Calculated properties

Within r2SCAN meta-GGA, a neutral Mg vacancy (V_Mg) in CuAgRhY3Mg3 [P3, trigonal] (27-site supercell) is found to have an average outward relaxation of the first-neighbor shell around the defect of -0.009 Å and a maximum change in position of a host atom of 0.177 Å.

Within r2SCAN meta-GGA, a neutral S vacancy (V_S) (site 2 of 3) in NiCo3As3S5 [R3, rhombohedral] (24-site supercell) is found to have an average outward relaxation of the first-neighbor shell around the defect of 0.108 Å and a maximum change in position of a host atom of 0.186 Å.

Within r2SCAN meta-GGA, a neutral Ir vacancy in LiTaIrAl [F-43m] (32-atom cell) is found to have an average outward relaxation of the first-neighbor shell around the defect of -0.102 Å and a maximum change in position of a host atom of 0.139 Å.

A neutral Ta vacancy (V_Ta) in PdTa2Se6 [C2/m, monoclinic] (27-site supercell) was studied in r2SCAN+rVV10, where its average outward relaxation of the first-neighbor shell around the defect equals 0.091 Å and its maximum change in position of a host atom equals 0.703 Å.

Within r2SCAN meta-GGA, a neutral Pt vacancy (V_Pt) (14-fold site) in Pt3Ti5 [P-4m2, tetragonal] (32-site supercell) is found to have an average outward relaxation of the first-neighbor shell around the defect of -0.016 Å and a maximum change in position of a host atom of 0.141 Å.

A neutral Mn vacancy (V_Mn) in Al2Ir3Mn [P4/mmm, tetragonal] (24-site supercell) was studied in r2SCAN meta-GGA (remark: doubtful: the result may have an error that comes from the set-up or the analysis), where its average outward relaxation of the first-neighbor shell around the defect equals -0.038 Å.

Neutral As on the Ga site (As_Ga) (site 1 of 6) in ordered GaAs0.625Sb0.375 [Pmm2, orthorhombic] (32-site supercell) was studied in r2SCAN meta-GGA, where its average outward relaxation of the first-neighbor shell around the defect equals 0.122 Å and its maximum change in position of a host atom equals 0.161 Å.

Neutral Nb on the Ta site (Nb_Ta) in CoRu5NbTa [P4/mmm, tetragonal] (32-site supercell) was studied in r2SCAN meta-GGA, where its average outward relaxation of the first-neighbor shell around the defect equals 0.002 Å and its maximum change in position of a host atom equals 0.005 Å.